DFT results

r2SCAN molecular dynamics predicts that one impact of a neutral 25 eV Xe atom on fluorinated monoclinic HfO2(-111), with 18.3 F per nm² (incident along the normal, aimed at a point 0.1 Å from the highest Hf atom, on a line that passes 0.54 Å from F 1.8 Å above the top and 0.10 Å from Hf at the top, slab at 0 K, depths below the host's highest atom, negative above it) (remark: the total energy wasn't well conserved; one trajectory, not a mean) has a projectile kinetic energy Ek at time 1.3 fs of 25.01 eV, a projectile kinetic energy Ek at time 11.6 fs of 24.93 eV, a projectile kinetic energy Ek at time 22.3 fs of 24.02 eV, a projectile kinetic energy Ek at time 33.2 fs of 19.59 eV, a projectile kinetic energy Ek at time 47.1 fs of 12.77 eV and a projectile kinetic energy Ek at time 63.7 fs of 8.76 eV.
r2SCAN molecular dynamics predicts that one impact of a neutral 25 eV Ar atom on α-Al₂O₃(0001) surface with 15.3 nm⁻² bridging OH groups (incident along the normal, aimed at a point 0.1 Å from the highest Al atom, on a line that passes 1.63 Å from H 0.8 Å above the top and 1.67 Å from H 0.8 Å above the top, slab at 0 K, depths below the host's highest atom, negative above it) (remark: the total energy wasn't well conserved; one trajectory, not a mean) has a projectile kinetic energy Ek at time 1.2 fs of 25.04 eV, a projectile kinetic energy Ek at time 7.1 fs of 24.95 eV, a projectile kinetic energy Ek at time 13 fs of 24.01 eV, a projectile kinetic energy Ek at time 19 fs of 19.79 eV, a projectile kinetic energy Ek at time 27 fs of 7.71 eV and a projectile kinetic energy Ek at time 30 fs of 3.29 eV.
r2SCAN molecular dynamics predicts that one impact of a neutral 25 eV H atom on bare Si(100)-p(2×2) surface with asymmetric dimers (incident along the normal, on a line that passes 1.79 Å from Si at the top and 0.84 Å from Si 1.4 Å below the top, slab at 0 K, depths below the host's highest atom, negative above it) (remark: the pseudopotentials make the closest collision's repulsion too low; one trajectory, not a mean) has a projectile kinetic energy Ek at time 60.9 fs of 14.88 eV.
r2SCAN molecular dynamics predicts that one impact of a neutral 50 eV Ar atom on AlN(0001), with NH2 on three in four of the top Al atoms and NH3 on the rest (incident along the normal, on a line that passes 0.88 Å from H 0.5 Å above the top and 0.77 Å from H 0.3 Å above the top, slab at 0 K, depths below the host's highest atom, negative above it) (remark: one trajectory, not a mean) has a projectile kinetic energy Ek at time 27.8 fs of 8.87 eV, a projectile kinetic energy Ek at time 38 fs of 6.57 eV, a projectile kinetic energy Ek at time 64.9 fs of 1.96 eV, a projectile kinetic energy Ek at time 136.7 fs of 2.86 eV, a projectile kinetic energy Ek at time 182.7 fs of 3.96 eV and a projectile kinetic energy Ek at time 210.2 fs of 4.05 eV.
r2SCAN molecular dynamics predicts that one impact of a neutral 15 eV He atom on bare W(100) (incident along the normal, on a line that passes 1.86 Å from W at the top and 1.91 Å from W at the top, slab at 0 K, depths below the host's highest atom, negative above it) (remark: one trajectory, not a mean) has a projectile kinetic energy Ek at time 253.9 fs of 0.14 eV.